pristine C54 TiSi2(001), surface Ti atom (bonded to 8 Si, and to F of the adsorbate; level with the adsorbate-free surface's top heavy atom; one of 3 alike) beside intact adsorbed hexafluorobutadiene, coverage = 0.64/nm2 by r²SCAN ΔSCF on r²SCAN+rVV10 geometries (remark: its lab check passed, but had no case like this; the thin slab distorts; the surface is metastable, as it has a lower form; its calibration, in a metal, may not carry over; at best metastable, as a reacted form is lower) -> core-level Ti 2p3/2 binding energy (from the Fermi level, calibrated to one measured line) 453.91 eV
TiN(111), with a full layer of O in the places of the next N, surface Ti atom (bonded to 3 O and 3 N; 0.9 Å below the surface's top heavy atom; one of 12 alike) by RPBE ΔSCF on r²SCAN+rVV10 geometries (remark: its lab check passed, but had no case like this; an idealized termination; its calibration, in a metal, may not carry over) -> core-level Ti 2p3/2 binding energy (from the Fermi level, calibrated to one measured line) 455.34 eV